Si0.5Ge0.5(100)-(2×1), with one F on each dimer atom, etch step (*Ge)2(*SiF)GeF → the surface without it + GeF2(g) (GeF2 leaving, with its neighbour's F), 1.22 nm² cell; rev-vdW-DF2//r2SCAN+rVV10 (remark: r2SCAN+rVV10 missed its lab check on desorption; for the first to leave a perfect terrace; one random arrangement of the alloy); ΔE_rxn including desorption of the products 3.57 eV; energy to desorb the gaseous product 0.72 eV